compound & symmetry & case & theory & result \\
\hline
Co$_3$Sn$_7$ & Im$\bar{3}$m & Cd$_{Sn}$ defect (7-fold site), 1 out of 28 & PET-OMAD-S (machine-learned potential) & substitution energy 0.04 eV \\
Au5Ag6Sn & Immm & (001) surface, 18.4 Å film & DFT (PBEsol) & specific surface energy 1.18 J m-2 \\
ScInTe$_2$ & R$\bar{3}$m & (10$\bar{1}$0) facet, 10.8 Å thick film & DFT (PBEsol) & electron work function 3.77 eV \\
Cu$_2$ZrF$_8$ & I422 & (101) facet, 14.1 Å thick film & EV93 & net magnetization 0.18 μB/atom \\
B2NP & R3m & (11-20) surface, 7.3 Å film & r2SCAN meta-GGA & E$_{vac}$ − E$_{CBM}$ 4.57 eV \\
Cs$_2$CuMnI$_2$Cl$_4$ & Fmmm & - & HSE06 hybrid DFT & net magnetization 0.40 μB/atom \\
Hf3Rh2PdGaAl2 & Amm2 & (010) surface, 6.2 Å film & r2SCAN meta-GGA & specific surface energy 2.35 J m-2 \\
Ti$_4$WMn$_5$ & P4/mmm & - & MACE-MPA-0 (machine-learned potential) & elastic stiffness coefficient c$_{44}$ 60.08 GPa; ν$_{VRH}$ 0.323; longitudinal sound speed in the polycrystalline material 6.097 km s⁻¹; transverse elastic wave velocity in the polycrystal 3.121 km s⁻¹; Θ$_D$ (elastic) 439.4 K \\